{"compound": "monoclinic HfO2(010) between TiN(001) electrodes", "system": "Ti atom (bonded to 5 N at 2.05 to 2.15 Å and 1 O at 2.16 Å; bonded to the added O; in the electrode's outer plane) at interstitial O (2.1 Å into the monoclinic HfO2(010) from the electrode's outer plane) in a stack", "method": "PBEsol ΔSCF on r²SCAN geometries", "remark": "atoms' shifts narrowly missed their lab check; one small model of the interface; the stack has a lower, rebuilt form; includes a wider rearrangement of the stack; atoms move off their sites", "Ti 2p chemical shift relative to the same atom in the absence of the defect [eV]": -0.02, "initial-state part of the defect-induced Ti 2p BE shift (same atom, with vs. without the defect) [eV]": -0.03, "contribution of final-state screening to the titanium 2p XPS shift compared with the same atom without the defect [eV]": 0.01}